Computed values

Calculations on rhombohedral Cr3Zn3O8 [R-3m, No. 166] with r2SCAN+U yield a Bader partial charge averaged over Zn sites of 1.36 e, a Bader partial charge averaged over Cr sites of 1.93 e and a Bader partial charge averaged over O sites of -1.23 e.
Calculations on monoclinic Rh3Sc2Si5 [C2/c, No. 15] with r²SCAN yield a Bader partial charge averaged over Sc sites of 1.62 e, a Bader partial charge averaged over Rh sites of -1.54 e and a Bader partial charge averaged over Si sites of 0.27 e.
With r²SCAN, we obtain for rhombohedral IrBa3KO6 [R-3c, No. 167] a Bader partial charge averaged over K sites of 0.79 e, a Bader partial charge averaged over Ba sites of 1.55 e, a Bader partial charge averaged over Ir sites of 1.89 e and a Bader partial charge averaged over O sites of -1.22 e.
Calculations on orthorhombic Th4Sb3N4 [Amm2, No. 38] with r²SCAN yield a Bader partial charge averaged over Th sites of 2.33 e, a Bader partial charge averaged over Sb sites of -0.78 e and a Bader partial charge averaged over N sites of -1.74 e.
With r2SCAN+rVV10, we obtain for rhombohedral ordered Cs0.625Rb0.375Cl [R-3m, No. 166] a Bader partial charge averaged over Cs sites of 0.85 e, a Bader partial charge averaged over Rb sites of 0.86 e and a Bader partial charge averaged over Cl sites of -0.85 e.
Calculations on hexagonal RuTiP [P-62m, No. 189] with r²SCAN yield a Bader partial charge averaged over Ti sites of 1.49 e, a Bader partial charge averaged over Ru sites of -0.45 e and a Bader partial charge averaged over P sites of -1.04 e.
With r²SCAN, we obtain for trigonal K3CmSb2O6 [P-3m1, No. 164] a Bader partial charge averaged over K sites of 0.84 e, a ⟨q_Bader⟩(Cm) of 2.16 e, a Bader partial charge averaged over Sb sites of 1.72 e and a Bader partial charge averaged over O sites of -1.35 e.
With r2SCAN+rVV10, we obtain for rhombohedral In2ScLiI6 [R3, No. 146] a Bader partial charge averaged over Li sites of 0.91 e, a Bader partial charge averaged over Sc sites of 1.80 e, a Bader partial charge averaged over In sites of 0.68 e and a Bader partial charge averaged over I sites of -0.68 e.
With r2SCAN+U, we obtain for Tm2CuB4O10 [P21/c] a Bader partial charge averaged over Tm sites of 2.26 e, a Bader partial charge averaged over Cu sites of 1.23 e, a Bader partial charge averaged over B sites of 2.43 e and a Bader partial charge averaged over O sites of -1.55 e.
Calculations on rhombohedral Hf4AgS8 [R-3m, No. 166] with r²SCAN yield a Bader partial charge averaged over Ag sites of 0.58 e, a Bader partial charge averaged over Hf sites of 2.19 e and a Bader partial charge averaged over S sites of -1.16 e.
With r²SCAN, we obtain for monoclinic Ag2GeS3 [P2_1/c, No. 14] a Bader partial charge averaged over Ag sites of 0.45 e, a Bader partial charge averaged over Ge sites of 1.41 e and a Bader partial charge averaged over S sites of -0.77 e.
With r2SCAN+U, we obtain for Sr2CoO3Cl [P21/m] a Bader partial charge averaged over Sr sites of 1.60 e, a Bader partial charge averaged over Co sites of 1.60 e, a Bader partial charge averaged over O sites of -1.33 e and a Bader partial charge averaged over Cl sites of -0.82 e.
Calculations on V3B3C [Cmcm] with r²SCAN yield a Bader partial charge averaged over V sites of 1.36 e, a Bader partial charge averaged over B sites of -0.79 e and a Bader partial charge averaged over C sites of -1.70 e.
Calculations on Ca2Cu [Pnma] with r2SCAN+rVV10 yield a Bader partial charge averaged over Cu sites of -1.76 e.
Calculations on cubic Ba4KSb3O12 [Im-3m, No. 229] with r²SCAN yield a Bader partial charge averaged over K sites of 0.82 e, a Bader partial charge averaged over Ba sites of 1.61 e, a Bader partial charge averaged over Sb sites of 2.96 e and a Bader partial charge averaged over O sites of -1.35 e.
With r2SCAN+U, we obtain for gillespite-type CrBaSi4O10 a Bader partial charge averaged over Ba sites of 1.69 e, a Bader partial charge averaged over Cr sites of 1.47 e, a Bader partial charge averaged over Si sites of 3.35 e and a Bader partial charge averaged over O sites of -1.66 e.
With r²SCAN, we obtain for rhombohedral Co12TbB6 [R-3m, No. 166] a Bader partial charge averaged over Tb sites of 1.75 e, a Bader partial charge averaged over Co sites of 0.04 e and a Bader partial charge averaged over B sites of -0.38 e.
Calculations on orthorhombic InY14La [Amm2, No. 38] with r²SCAN yield a Bader partial charge averaged over La sites of -0.08 e, a Bader partial charge averaged over Y sites of 0.16 e and a Bader partial charge averaged over In sites of -2.19 e.
With r2SCAN+rVV10, we obtain for CsRb3Au6S5 [P31m] a Bader partial charge averaged over Cs sites of 0.82 e, a Bader partial charge averaged over Rb sites of 0.83 e, a Bader partial charge averaged over Au sites of -0.02 e and a Bader partial charge averaged over S sites of -0.63 e.
With r2SCAN+rVV10, we obtain for monoclinic KTaCl6 (potassium hexachlorotantalate(V)) [C2/c, No. 15] a Bader partial charge averaged over K sites of 0.90 e, a Bader partial charge averaged over Ta sites of 2.62 e and a Bader partial charge averaged over Cl sites of -0.59 e.
Calculations on monoclinic SnInF3 [P2_1/m, No. 11] with r2SCAN+rVV10 yield a Bader partial charge averaged over In sites of 0.89 e, a Bader partial charge averaged over Sn sites of 1.56 e and a Bader partial charge averaged over F sites of -0.81 e.
Calculations on hexagonal Bi2NaRb4Cs [P-6m2, No. 187] with r2SCAN+rVV10 yield a Bader partial charge averaged over Cs sites of 0.58 e, a Bader partial charge averaged over Rb sites of 0.67 e, a Bader partial charge averaged over Na sites of 0.74 e and a Bader partial charge averaged over Bi sites of -2.00 e.
Calculations on Sr2Ca6Ru [Fm-3m] with r²SCAN yield a Bader partial charge averaged over Sr sites of 0.57 e, a Bader partial charge averaged over Ca sites of 0.53 e and a Bader partial charge averaged over Ru sites of -4.30 e.
With r²SCAN, we obtain for triclinic PdNa4P2S8 [P-1, No. 2] a Bader partial charge averaged over Na sites of 0.88 e, a Bader partial charge averaged over Pd sites of 0.33 e, a Bader partial charge averaged over P sites of 1.58 e and a Bader partial charge averaged over S sites of -0.88 e.